DFT results

| Crystal | Symmetry | System | Method | Remark | Result |
|---|---|---|---|---|---|
| Si | Fd-3m | full screw dislocation, Burgers vector 1/2⟨110⟩, line along ⟨110⟩, core structure: shuffle set, in the middle of a six-membered ring, dipole array with cores 19 Å apart | DFT-r2SCAN | not checked against measurements | dislocation core energy with the core cutoff radius set to b 0.590 eV/Å; line energy of the dislocation, sum of core energy and elastic strain energy 1.097 eV/Å; prelogarithmic energy factor 0.483 eV/Å; dislocation excess volume per unit length 0.1 Å³/Å |
| InGaZnO4 in non-crystalline form | - | reaction Zn-O + HF → Zn-F + H-O of one molecule with one Zn-O bond, at one 1.99 Å bond picked as typical, with the attacked Zn bonded to 4 O, and the leaving O to 3 Zn and 1 In at angles of 107°, 108° and 126° to the bond, in the product | r2SCAN+rVV10 | a learned potential made the glass; other bonds change too; the molecule falls apart with no barrier | attacked-Zn Bader charge 1.29 e; partial charge (Bader) on the leaving O -1.31 e; Bader effective charge of the F atom originating from the molecule -0.81 e; q_Bader(transferred H) 0.63 e |